1. pristine RuAl(110), surface Ru atom (bonded to 6 Al and 4 Ru, and to O of the adsorbate; level with the adsorbate-free surface's top heavy atom) beside intact adsorbed CF3COOH, adsorption density 1.00 nm⁻²: r2SCAN ΔSCF on r2SCAN+rVV10 geometries (remark: its lab check passed, but had no case like this) core-level Ru 3d5/2 binding-energy shift (relative to the substrate's own line) -0.02 eV, initial-state part of the Ru 3d5/2 shift (relative to the substrate's own line) 0.11 eV, final-state (screening) part of the Ru 3d5/2 shift (relative to the substrate's own line) -0.13 eV